First-principles data

Cu
functional: r2SCAN
centroid of the occupied copper d states: -3.04 eV

SrAlO2F in P6_3/mmc
functional: r2SCAN
volume per atom: 11.4 Å^3/atom

AgGa4P3Se2 in P1
functional: r2SCAN+rVV10
volume per atom: 21.7 Å^3/atom

hematite (Fe2O3), (10-14)-oriented surface
functional: r2SCAN+U
surface energy γ: 1.53 J/m2
experiment: Fe2O3 (R-3c): mean surface energy 1.357 J/m²

Sc3In2N5 in Cmmm
functional: r2SCAN
calculated energy band gap: 1.37 eV

Na2CoO3 in Cmc2_1
functional: r2SCAN+U
shear modulus μ: 22 GPa
Young's modulus: 60 GPa

Nb2Mo2O11 in Cm
functional: r2SCAN
formation energy: -2.44 eV per atom

CaGaSb2 in Pbam
functional: r2SCAN
density ρ: 5.00 g cm⁻³
E_hull (compound itself excluded from the hull): 70 meV per atom
E_coh per atom: 3.10 eV per atom
DOS at EF: 0.06 per eV per atom